DFT results

| Crystal | Space group | Functional | Remark | Magnetization M [Bohr magnetons per atom] |
|---|---|---|---|---|
| Gd3Ni3IrGa2 | C2/m | DFT (r2SCAN) | the magnetic order is undecided | 2.40 |
| NaYS2 | C2/m | DFT (r2SCAN) | - | 0.00 |
| Cu3O4 | P2_1/c | DFT-PBE | - | 0.10 |
| LiNiFeO3 | Pm | r2SCAN+U | - | 0.00 |
| MgVO4H2 | P21/c | r2SCAN+D3 | - | 0.12 |
| Zr2TiAg2 | I4/mmm | DFT (r2SCAN) | - | 0.00 |
| Ir2HfSi | P6_3/mmc | DFT (r2SCAN) | - | 0.00 |
| PrOI | P4/nmm | r2SCAN+D4 | 4f moments left out | 0.00 |